Q: What does HSE06 ΔSCF on r²SCAN geometries give for the chlorine–oxygen complex (Cl_Se–O_Se) in 2H-WSe2 (2H polytype, at the measured lattice, charge +1, atom: O with 3 W at 2.06 to 2.07 Å, part of the defect) (remark: such values missed their lab check)?
A: The O 1s XPS chemical shift vs. O on the Se site (q = 0) is 0.61 eV.